Simulation summary

## Pd-Cd-Ga compound PdCd₂Ga (F4̄3m, #216)
r²SCAN results
magnetization M: 0.00 μB/atom

## Zr-Ni-Cu compound Zr₂Ni₆Cu (C2/m, #12)
r²SCAN results
magnetization M: 0.00 μB/atom